Simulation summary

* monoclinic In2GaAlO6 [Cm]: DFT-PBE E_f -1.87 eV/atom
* tetragonal B7N6P [I-4m2]: SevenNet-l3i5 (machine-learned potential) volume 6.5 Å³ per atom